crystal, space group, case, theory, remark, result
Te₄TiZr, "P2/m, monoclinic", "nanosheet, 1-layer-thick film", PBE+D3(BJ), -, cleavage energy 0.6 J/m²
Al₄GaP₅ (112̄0) surface, "R3m, rhombohedral", t_film = 7.8 Å, GGA-PBE, -, mean nearest-neighbour distance 2.348 angstrom; film thickness measured between the outermost atomic centers 6.267 angstrom; shortest interatomic distance 2.335 angstrom
CN₂Nb₂Ta, "P3m1, trigonal", "zirconium incorporated on the niobium sublattice (next to 3 C and 3 N), 1/8 substitution", revTPSS, -, density of states within about 0.4 eV of the Fermi energy 0.438 states/eV per atom
In, -, "(111) slab, film thickness ~8 Å", LDA+SOC, doubtful, density of states within about 0.2 eV of the Fermi energy 0.478 states/eV per atom
O₄SiSn (010) surface, "Cmmm, orthorhombic", t_film = 6.4 Å, PBE0@PBE, -, calculated minimum direct band gap 4.137 eV
CdHg₃MgTe₆Zn, "P1, triclinic", -, SevenNet-l3i5 (machine-learned potential), -, bulk modulus K 36 GPa
GaIn₃O₆, "R3, rhombohedral", -, GGA-PBEsol, -, atomic volume 12 A^3/atom
AlBInN₇Sc₄, "Cm, monoclinic", -, PET-OMAD-S (machine-learned potential), -, Γ-point frequency of the computational cell's topmost phonon branch 1163 1/cm